Within r²SCAN ΔSCF on HSE06 geometries, a Si atom (bonded to 3 Si at 2.32 to 2.36 Å; 2.1 Å from the defect's centre; 4.6 Å into the Si from the interface) at a Si vacancy (charge -2; 3.4 Å into the Si from the interface) in a stack of model structure 3 for the SiO2-on-Si(001) system (remark: atoms' shifts narrowly missed their lab check; one small model of the interface; the frozen core made Si's shifts 12% too large in test molecules; not converged with the cell's size) is found to have a ΔBE(Si 2p) vs. the interior mean of defect-free Si of -1.32 eV.
Within rev-vdW-DF2, the reaction Al(N(CH3)2)2(iPr-amd)* → Al(N(CH3)2)(iPr-amd)* + N(CH3)2* on Al/Cu-terminated η2-CuAl(001) (axes b < c < a) (iPr-amd: N,N'-diisopropylacetamidinate) is found to have a breaking Al-N bond distance at the TS of 2.71 Å, a transition-state imaginary-mode wavenumber with immobile slab atoms, sign dropped of 59 cm^-1, a net Bader charge of the adsorbate at the transition state of -0.55 e and a ΔE_ZPE‡ for the forward reaction of -0.05 eV.
Within DFT-r2SCAN, an O atom (bonded to 2 In and 1 Zn; 3.71 Å from the defect) at interstitial H (charge +1; as a hydroxyl; nearest metals In at 2.7 Å, In at 2.8 Å, In at 3.0 Å, Ga at 3.2 Å and Ga at 3.3 Å) in amorphous InGaZnO4 of low density (5.53 g/cm³) (remark: not checked against measurements; a learned potential made the glass; includes a lasting rearrangement of the glass; without the cell's charged background, about 0.2 eV higher per unit of positive charge; with the core hole its sign may differ) is found to have an initial-state oxygen 1s core-electron binding energy minus its mean value in the film without defects of -0.34 eV and an initial-state O 1s core-level binding energy shift relative to the same atom in the defect-free structure of -0.17 eV.
Within r²SCAN+rVV10, the etch step *NH + HF(g) → F (on 1 Ti) + *NH-H (HF splitting its H-F bond) on TiN(111), with a full layer of NH in the places of the next N (0.93 nm² supercell) (remark: not checked against measurements; a lower path may exist; a surface atom is also pulled from its site) is found to have an activation energy E_a, referenced to the adsorbed state of 0.79 eV, an energy of the TS referenced to the separated reactants of 0.29 eV and a transition-state energy relative to the final state, E_TS − E_FS of 0.73 eV.
Within rev-vdW-DF2, CH2CCH adsorbed on Hf/N-terminated HfN(100) is found to have a shortest adsorbate-to-substrate C–Hf bond distance of 2.37 Å, a longest C-H bond length in the adsorbate of 1.10 Å and a max. C-C bond length (adsorbate) of 1.36 Å.
Mg-doped GaAlAs2 (P-4m2, 3.12% of Al sites substituted, 3.4×10²⁰ cm⁻³) (ordered alloy host at its undoped r2SCAN lattice constants, with a periodic neutral impurity array) was studied in DFT-r2SCAN (remark: not checked against measurements), where its change in the hole Fermi energy due to spin-orbit coupling (measured down from the valence band edge, rigid-band undoped host, same hole count) equals 0.074 eV.
the forward step Al(CH3CH(CH2)CH3)* → Al* + CH3CH(CH2)CH3* on the mixed Al/Ru-terminated RuAl(110) surface was studied in RPBE//rev-vdW-DF2 (remark: this method puts whole depositions too far uphill), where its ΔE of reaction with adsorbates at infinite separation equals 0.70 eV.
Within HSE06 on r²SCAN geometries, an O atom (bonded to 2 In and 1 Ga; 2.53 Å from the defect) at interstitial H (charge -1; as a hydroxyl; nearest metals Ga at 2.4 Å, In at 2.7 Å, In at 2.8 Å, Ga at 2.8 Å and In at 3.0 Å) in amorphous In-Ga oxide (In:Ga = 2:1) (remark: such values missed their lab check; a learned potential made the glass; it may ionize in a larger cell; metals trap two of the electrons, and in HSE06 such forms are almost never as stable as charge +1) is found to have an electric quadrupole coupling constant C_Q of the O-17 nucleus of 6.17 MHz.
An O atom (neighbours Ga at 1.89 Å (which has 4 O), Zn at 1.95 Å (4 O), Zn at 2.12 Å (5 O), Zn at 2.17 Å (4 O)) in amorphous indium gallium zinc oxide with an atomic ratio of In:Ga:Zn = 1:1:4 (defect-free, melt-quenched sample 5, broadened by 1 eV, energy scale aligned to the experimental peak of ZnO) was studied in r²SCAN with a full core hole (remark: such values missed their lab check; a learned potential made the glass), where its X-ray absorption onset E_onset at the O K edge (0.25 Mb criterion) equals 532.38 eV, its O K-edge XAS centroid (528–548 eV) equals 538.47 eV, its E_peak (O K-edge XAS, peak 1 of 2) equals 535.5 eV and its photon energy of O K-edge absorption peak 2 of 2 equals 537.0 eV.
a Si vacancy near the interface of HfO2/SiO2 on (110)-oriented Si (4.4 Å into the Si from interface 1, upper (110) face of Si against SiO2, site bonded to 4 Si, E_F at the Si VBM, vs. Si) was studied in DFT-HSE06 (remark: one site in one model; not checked against measurements), where its defect formation energy E_f for q = +2 equals 3.90 eV and its defect formation energy E_f for q = -1 equals 4.51 eV.
A surface O atom (bonded to Zn, and to Si of the adsorbate; accepting an H bond from O; 0.6 Å above the adsorbate-free surface's top heavy atom) beside reacted SiH3(NiPr2) (split into C6H16NSi (on O) and H (on Zn)) on hydroxylated wurtzite ZnO(0001), with 5.6 bridging OH per nm² (coverage 0.92 per nm²) was studied in PBEsol ΔSCF on r²SCAN+rVV10 geometries (remark: its lab check passed, but had no case like this; the slab has an unscreened polarization field; the slab's own field lowers the top's lines by roughly 0.2 eV against the substrate's; other products may be lower), where its BE(O 1s) relative to E_vac of the surface prior to adsorption (single-line experimental calibration) equals 533.95 eV and its oxygen 1s core-electron binding energy shift (ΔCEBE) from the same level in the substrate equals 0.43 eV.
Within harmonic transition-state theory on RPBE//rev-vdW-DF2, H transfer to the surface (W(CH3)6* → W(CH2)(CH3)5* + H*) on the Si-terminated (112) slab of tetragonal WSi2 with a preadsorbed Cl layer of 6.4 atoms nm⁻² (supercell area of 1.24 nm²) (remark: the layer has a lower arrangement that the search missed; the surface itself rearranges; the layer rearranges into a higher form than its reference, and a lower one may exist; may include a further rebuilding of the surface; only an estimate, as no saddle converged; may be too fast, as any rise to the separated fragments isn't counted) is found to have a log10 γ (reaction probability per gas-phase collision with the surface, no blocking by the layer, 300 °C) of -26.9.
An O atom (neighbours Ga at 1.94 Å (which has 6 O), In at 2.19 Å (5 O), In at 2.22 Å (6 O), In at 2.27 Å (6 O); 2.46 Å from the defect) at interstitial H (charge -1; as H on metal; nearest metals In at 1.7 Å, In at 2.3 Å, Ga at 3.0 Å, In at 3.1 Å and Ga at 3.1 Å) in non-crystalline In-Ga oxide of metal composition In:Ga = 1:2 was studied in LAK on r²SCAN geometries (remark: such values missed their lab check; a learned potential made the glass; usually not the lowest form at this charge), where its electric quadrupole coupling constant C_Q of the O-17 nucleus equals -2.57 MHz and its electric-field-gradient (EFG) asymmetry η equals 0.33.
Within DFT-PBEsol, Janus monolayer Pb2SeTe of SnS type with Pb–Se in the top sublayer and Pb–Te in the bottom sublayer (uniform switching path, fixed lattice constants) (remark: not checked against measurements) is found to have a ferroelectric switching barrier of 0.22 meV per 4-atom cell.
gaseous V(SiH3)Cl3 (name: trichloro(silyl)vanadium) was studied in G0W0@ωB97X-D3(BJ)//ωB97X-D3(BJ) (remark: not checked against measurements), where its BE of occupied level 7 (levels counted from the highest, degeneracies grouped) equals 12.6 eV, its BE of occupied level 8 (levels counted from the highest, degeneracies grouped) equals 12.8 eV, its BE of occupied level 9 (levels counted from the highest, degeneracies grouped) equals 12.9 eV, its BE of occupied level 10 (levels counted from the highest, degeneracies grouped) equals 13.3 eV, its BE of occupied level 11 (levels counted from the highest, degeneracies grouped) equals 13.3 eV and its BE of occupied level 12 (levels counted from the highest, degeneracies grouped) equals 13.3 eV.
a zero-bias MIM junction of FE Hf0.5Zr0.5O2(001) (Pca2_1) with W(110) on both sides (8 cation planes thick, ordered alloy, bcc W strained to fit the film, abrupt single-domain model, polarization counted from cubic fluorite, with V in place of all the outermost cations and 1/2 O added for each outermost cation at its top interface, polarized toward the top interface, planes counted from the interface that the polarization points away from) was studied in r²SCAN+rVV10 (remark: not checked against measurements), where its local cation–anion polar displacement normal to the interface at cation plane 2 equals 0.31 Å, its local cation–anion polar displacement normal to the interface at cation plane 3 equals 0.32 Å, its local cation–anion polar displacement normal to the interface at cation plane 4 equals 0.32 Å, its local cation–anion polar displacement normal to the interface at cation plane 5 equals 0.33 Å, its local cation–anion polar displacement normal to the interface at cation plane 6 equals 0.34 Å and its local cation–anion polar displacement normal to the interface at cation plane 7 equals 0.35 Å.